DFT results

symmetric Σ9 (221)[1-10] tilt boundary with Si-for-Al substitution in RuAl (CsCl prototype), 1.25 solute atoms per nm² / r²SCAN / nearest-neighbor Si-Ru distance (shortest): 2.27 Å / nearest-neighbor Si-Al distance (shortest): 2.75 Å / Q_Bader of solute Si: 0.69 e / solute-induced expansion normal to the boundary (relative to the clean boundary): -0.01 Å